DFT results

DFT (PBEsol) run on CsRb3P2Br10 (Pmm2), at 1 GPa finished: calculated smallest direct gap = 2.378 eV